First-principles data

orthorhombic MgBa2Te3 (Pnma); r2SCAN+rVV10; computed electronic band gap: 1.88 eV
trigonal Hf2GaNTe2 (P-3m1); r2SCAN; ΔHf: -0.79 eV per atom
Cu2PoO4 (I41/a); r2SCAN+U; B0: 179 GPa
tetragonal AgLi5As2 (I-42d); r2SCAN+rVV10; ΔHf: -0.65 eV per atom
orthorhombic ruthenium sesquisilicide (Ru2Si3) (Pca21); r2SCAN; crystal density: 6.95 g/cc; formation energy ΔEcp relative to the most competing phases: 16 meV/atom; cohesive energy (E_coh): 5.92 eV per atom; vs experiment: Ru2Si3 (orthorhombic Ru2Ge3 type, Pbcn): density = 6.96 g/cm³ (X-ray density)
rhombohedral In7Sc6BaTe14 (R-3), compare: mixture; LDA; V_LDA: 29.02 A^3/atom; E_f (LDA): -0.849 eV per atom
MgMn4N5 (R-3m), (10-110) surface; RPBE; RPBE-calculated hydrogen adsorption energy ΔE_H*: -0.61 eV
orthorhombic ThSi2N4 (Pnma); HSE06; computed electronic band gap: 1.62 eV
tetragonal Ti8C2N5 (P41212); r2SCAN; ΔHf: -1.66 eV per atom
tetragonal ordered Cd0.5Zn0.5P2 (P41), (112) slab; r2SCAN (remark: may be polar); surface energy: 0.75 J m⁻²
CaIr2P2 (P3221); r2SCAN; ΔHf: -1.03 eV per atom
tetragonal Ga2BeIr3 (P4mm); r2SCAN; magnetic moment per atom: 0.00 μB per atom
FeSi-type RuSi (P213); r2SCAN; B0: 222 GPa
hexagonal Zn3Ni2La (P6/mmm), (10-10) slab; RPBE; non-dissociative N2 adsorption energy with the RPBE functional: -0.33 eV
hexagonal CuDyO2 (P63/mmc); r2SCAN; crystal density: 7.01 g/cc; formation energy ΔEcp relative to the most competing phases: 24 meV/atom
rhombohedral Ti6Hg3N4 (R-3m); PBEsol; rigidity modulus: 90 GPa; E: 228 GPa
monoclinic Al15Ga16Si2As31 (Cm); r2SCANh; ΔHf: -0.53 eV per atom
K2Ti2O5 (Pbam); r2SCAN; crystal density: 3.40 g/cc; formation energy ΔEcp relative to the most competing phases: 53 meV/atom; cohesive energy (E_coh): 5.67 eV per atom
tetragonal Ni3CoBa2Si4 (P-4m2); PBEsol; magnetic moment per atom: 0.00 μB per atom
orthorhombic BeW4B4 (Cmcm), (131) slab; r2SCAN; surface energy: 2.37 J m⁻²
Nb3C2HS (P-3m1), compare: mixture; BEEF-vdW against the same mixture relaxed again; BEEF-vdW energy relative to the mixture of competing phases: 77 meV/atom
Ni8PdPt3Ir4O32 (Pmm2), (010) surface; RPBE; RPBE adsorption energy of OH: 0.76 eV; RPBE adsorption energy of OOH: 3.90 eV; DFT-RPBE adsorption energy of OH relative to that of OOH: -3.14 eV
monoclinic Sc2Y4O9 (C2/m); r2SCAN; atomic volume: 12.9 A^3/atom
triclinic CsSe4S5 (P-1); r2SCAN+rVV10; weighted surface energy of the Wulff shape: 0.21 J m⁻²; proportion of the equilibrium particle surface occupied by the dominant facet type: 27 %; equilibrium crystal shape (ECS) flatness: 1.07; elongation of the Wulff shape: 1.53; sphericity of the equilibrium crystal shape: 0.86; formation energy of a 5 nm nanoparticle: -0.155 eV per atom
triclinic Zn4Cd4SeS7 (P1); r2SCAN+rVV10; atomic volume: 22.4 A^3/atom
monoclinic IrSrBa2O6 (C2/m); HSE06; computed electronic band gap: 1.91 eV
tetragonal Zn2CuNi2Si (P4/mmm), (102) slab, no spin; PBEsol; surface energy: 1.63 J m⁻²
KAuIn2S4 (P-3m1); r2SCAN+rVV10; magnetic moment per atom: 0.00 μB per atom
rhombohedral As2Te2S (R-3m); optB86b-vdW; crystal density: 5.69 g/cc; formation energy ΔEcp relative to the most competing phases: -7 meV/atom
cubic In5LiSe8 (P4332); r2SCAN+rVV10; computed minimum vertical gap between the valence and conduction bands: 0.60 eV
Cs3Mo2O8 (C2/c); r2SCAN+U; rigidity modulus: 11 GPa; E: 28 GPa
orthorhombic Al2CdAgLiS5 (C222); r2SCAN+rVV10; crystal density: 3.46 g/cc; formation energy ΔEcp relative to the most competing phases: 34 meV/atom; cohesive energy (E_coh): 3.97 eV per atom